{"compound": "Sr₀.₅Pb₀.₅GeO₃/lanthanum aluminate heterostructure, coherently strained to (001)-oriented Sr₀.₅Pb₀.₅GeO₃", "method": "a dielectric-dependent hybrid + spin-orbit coupling", "hole barrier from the first layer into the second [eV]": 0.775, "calculated first layer's gap [eV]": 1.28, "calculated second layer's gap [eV]": 5.58}
{"compound": "K₀.₅Ag₀.₅Ta₀.₅Nb₀.₅O₃/Ba₀.₅Sr₀.₅TiO₃ heterostructure, coherently strained to (001)-oriented SrTiO₃", "method": "a dielectric-dependent hybrid + spin-orbit coupling", "hole barrier from the first layer into the second [eV]": 0.144, "calculated first layer's gap [eV]": 3.00, "calculated second layer's gap [eV]": 3.30}
{"compound": "Ba0.5Ca0.5TiO3/CaHf0.5Ti0.5O3 on LaGaO3(001)", "method": "a dielectric-dependent hybrid + spin-orbit coupling", "hole barrier from the first layer into the second [eV]": 0.452, "calculated first layer's gap [eV]": 3.40, "calculated second layer's gap [eV]": 4.92}
{"compound": "ZnS₀.₀₆₂₅Se₀.₉₃₇₅/germanium heterostructure, coherently strained to (110)-oriented Ge", "method": "HSE06 + spin-orbit coupling", "hole barrier from the first layer into the second [eV]": -1.58, "calculated first layer's gap [eV]": 2.33, "calculated second layer's gap [eV]": 0.716}